With CCSD(T)-corrected RPA+rSE//r2SCAN+rVV10, we obtain for NH3 on H-terminated 4H-SiC(000-1), all top-layer C dangling bonds capped by H (coverage 1.02 per nm², intact) (remark: not checked against measurements) an adsorption energy (negative if bound) of -0.11 eV.
Calculations on H elimination from adsorbed cyclo[C(CH2CH3)CH2CH2CH2CH2] to adsorbed cyclo[C(CH2CH3)CH2CH2CH2CH] plus adsorbed H on the Si-terminated NiSi2(111) surface with harmonic transition-state theory on r2SCAN+rVV10//rev-vdW-DF2 (remark: the same calculation in rev-vdW-DF2 missed its lab check on barriers) yield a log10 of the forward rate constant in s⁻¹ (200 °C) of -1.4, a log10 of the forward rate constant in s⁻¹ (300 °C) of 1.2, a log10 of the forward rate constant in s⁻¹ (400 °C) of 3.1 and a log10 of the backward rate constant in s⁻¹ (300 °C, per site at unit coverages) of 3.2.
Calculations on a surface O atom (bonded to 2 Al; 4.2 Å below the adsorbate-free surface's top heavy atom) beside intact adsorbed ZrCl4 on am-Al2O3 with a surface F concentration of 7.2 at./nm² (coverage 0.90 per nm²) with r2SCAN ΔSCF on r2SCAN+rVV10 geometries (remark: its lab check passed, but had no case like this; one small patch, and a learned potential made the glass; the surface is metastable, as it has a lower form; a bond of the surface opens) yield a core-level O 1s binding energy (from the vacuum level of the adsorbate-free surface, calibrated to one measured line) of 537.26 eV, a core-level O 1s binding-energy shift (relative to the substrate's own line) of -0.46 eV, an initial-state part of the O 1s shift (relative to the substrate's own line) of -0.28 eV and a final-state (screening) part of the O 1s shift (relative to the substrate's own line) of -0.18 eV.
With DD-PBE0, we obtain for self-trapped holes (a peroxide at charge +2) in amorphous In-Ga-Zn oxide (In:Ga:Zn = 1:4:1) (on atoms within a few Å of an O site at the top of the valence band, originally bonded to Ga at 1.80 Å, In at 2.07 Å, Zn at 2.09 Å) (remark: a learned potential made the glass; not checked against measurements, and a related check on crystals missed; a single hole may be bound too weakly; one site in one model; includes a lasting rearrangement of the glass) a transition level below conduction band (+2/+1) of 1.58 eV, a transition level below conduction band (+1/0) of 3.29 eV, a transition level above valence band (+2/+1) of 2.57 eV and a transition level above valence band (+1/0) of 0.86 eV.